1. MoPt in P4/mmm, No. 123: PET-OMat-S (machine-learned potential) lowest zone-centre optic mode frequency (negative when imaginary) 125.5 cm-1
2. SrHgSi in P6_3/mmc, No. 194: DFT-LDA lowest zone-centre optic mode frequency (negative when imaginary) 26.76 cm-1
3. CsNa2Bi in Pmmn, No. 59, -1% axial strain in the [010] direction: HSE06 hybrid DFT lowest zone-centre optic mode frequency (negative when imaginary) 37.04 cm-1
4. AgNa2BiBr6 in R3, No. 146: r2SCAN meta-GGA lowest zone-centre optic mode frequency (negative when imaginary) 40.43 cm-1, mean high-frequency relative permittivity 4.138, zero-frequency electronic refractive index (directional average) 2.034, refractive index difference n_e − n_o 0.038
5. AlTiZnGa in Pmmm, No. 47: DFT (PBEsol) lowest zone-centre optic mode frequency (negative when imaginary) 158.0 cm-1, electron-phonon mass enhancement parameter λ 0.153, mean free path l_e of conduction electrons at 300 K 20.77 nm
6. Sr2PdZnN in P4/mmm, No. 123: PET-MAD-S 1.6 (machine-learned potential) lowest zone-centre optic mode frequency (negative when imaginary) 53.42 cm-1
7. WC-type RuB, (11-20)-plane biaxial strain: +3.6%: optB88-vdW lowest zone-centre optic mode frequency (negative when imaginary) 436.5 cm-1
8. TlCdInI2Br4 in C2, No. 5: DFT (PBEsol) lowest zone-centre optic mode frequency (negative when imaginary) 23.76 cm-1, mean high-frequency relative permittivity 4.685, zero-frequency electronic refractive index (directional average) 2.164
9. Mg9CdIn2 in P-3m1: DFT (PBEsol) lowest zone-centre optic mode frequency (negative when imaginary) 69.04 cm-1
10. SrAuSn3 in I4mm: DFT (PBEsol) lowest zone-centre optic mode frequency (negative when imaginary) 35.74 cm-1, phonon-limited basal-plane resistivity at 300 K 23.01 μΩ cm, ρ_c (phonon-limited, 300 K) 116.4 μΩ cm, electron-phonon mass enhancement parameter λ 0.618, mean free path l_e of conduction electrons at 300 K 6.989 nm
11. PbSe2 in I4/mcm, No. 140, uniaxially strained by +1.5% along [100], zero transverse strain: GFN1-xTB (tight binding) lowest zone-centre optic mode frequency (negative when imaginary) 40.77 cm-1
12. L10 TaIr: SevenNet-l3i5 (machine-learned potential) lowest zone-centre optic mode frequency (negative when imaginary) 68.28 cm-1